Simulation summary

Sr2Pd3Bi2 in C2/m by r2SCAN+rVV10 → energy width ΔE of the hyperbolic window 0.00 eV, absorptive part ε_2 of the interband dielectric function averaged from 800 to 2500 nm 25
Cu2SrBa2 in P4/mbm, #127 by r²SCAN → energy width ΔE of the hyperbolic window 0.00 eV, absorptive part ε_2 of the interband dielectric function averaged from 800 to 2500 nm 35
Au4ZnIn2Sn3 in P3m1 by r²SCAN → energy width ΔE of the hyperbolic window 0.00 eV, absorptive part ε_2 of the interband dielectric function averaged from 800 to 2500 nm 53
InPt2Ca3 in Immm, #71 by r²SCAN → energy width ΔE of the hyperbolic window 0.00 eV, absorptive part ε_2 of the interband dielectric function averaged from 800 to 2500 nm 22